Simulation summary

With HSE06, we obtain for K2PtTe2 (#71) a calculated bandgap of 1.42 eV.
Calculations on Li2O3Re (#12) with r2SCAN yield a largest site-resolved magnetic moment of 0.61 μB, a net magnetization of 0.00 T and a FM stabilisation energy against the most favourable competing order of -86 meV per magnetic atom.
With r2SCAN+U, we obtain for Fe5O12Ti3 (#1) a largest site-resolved magnetic moment of 3.89 μB, a net magnetization of 0.67 T and a FM stabilisation energy against the most favourable competing order of -57 meV per magnetic atom.
Calculations on Rb7NaBaCu (P-3m1) with r2SCAN yield a ρ_calc of 1.87 g/cm³, a formation energy ΔEcp relative to the most competing phases of 38 meV per atom, a cohesive energy of 1.19 eV atom⁻¹ and a density of states at the Fermi level of 0.76 per eV per atom.
Calculations on CuSeO4·H2O (#2) with a test of r2SCAN's magnetic order (no splitting calculated) yield a HSE06 mean altermagnetic band splitting of 0.000 eV.
Calculations on manganese metavanadate (MnV2O6) (#14) with r2SCAN+U yield a ρ_calc of 4.44 g/cm³ and a formation energy ΔEcp relative to the most competing phases of 57 meV per atom.
Calculations on Br6Tl3Y (#14) with an optimally tuned hybrid (PBE-based) yield a tuned short-range Fock exchange fraction α of 43.6 % and a second central moment of the Wannier function used in the tuning procedure of 2.77 Å².
With PBE, we obtain for B2OScTi2 (#65) a mean atomic volume of 10.9 Å³/atom.
Calculations on BaCsSb (#189) with r2SCAN+rVV10 yield a magnetization M of 0.00 μ_B/atom.
Calculations on BrCl (P-1) with r2SCAN+rVV10 yield a heat of formation of -0.05 eV atom⁻¹.
Calculations on rubidium hexaiodoplatinate (Rb2PtI6) (#128) with PBE yield a magnetization M of 0.00 μ_B/atom.
With r2SCAN, we obtain for Ba2O5W (#107) a magnetization M of 0.00 μ_B/atom.